Q: What does HSE06 hybrid DFT give for interstitial H near the interfaces of HfO2 on an interfacial SiO2 layer on Si(110) (upper (110) Si/SiO2 face, interface 1, 3.4 Å into Si, bonded to 2 Si (charge +1) or 1 Si (charge -1)) (remark: one site in one model; a metastable level; this method missed its lab check; includes rebonding)?
A: The optical (vertical) transition level ε_opt(+1→0) above the valence band edge of Si is 1.11 eV, the energy gained by relaxing the defect in charge state 0 from the geometry of charge state +1 is 0.23 eV, the optical (vertical) transition level ε_opt(0→+1) above the valence band edge of Si is 0.59 eV, the energy gained by relaxing the defect in charge state +1 from the geometry of charge state 0 is 0.29 eV and the mass-weighted displacement ΔQ between charge states +1 and 0 is 7.4 amu^½ Å.